Calculated properties

The band of the bend of OH bonded to Hf (mixed with the Hf-O stretch of OH bonded to Hf; bend of OH bonded to Hf and Si; one mode per cell) at the reacting site after the step Hf-O-H* + SiCl4 → Hf-O-SiCl3* + HCl (earlier: HfCl4 binds at O-H and loses Cl as HCl, then H2O replaces the grafted group's Cl with OH, releasing HCl (three times)) on α-cristobalite SiO2(101) with 4.9 single silanols per nm² (1.6 nm² cell) was studied in DFT-PBEsol (remark: such values missed their lab check in r2SCAN+rVV10; the product may have lower forms; less sure, as it couples to atoms that were held), where its band position (harmonic approximation) equals 534 1/cm.